monoclinic Hf3Zr2N4 (space group C2/m), (110) slab, 6.0 Å film by r2SCAN → surface energy per unit area 2.65 J/m2
tetragonal RhCo2Pt (space group I-4m2), (100) slab, 3.7 Å film by optB88-vdW (remark: doubtful: it includes the strain energy of another functional's geometry) → surface energy per unit area 2.46 J/m2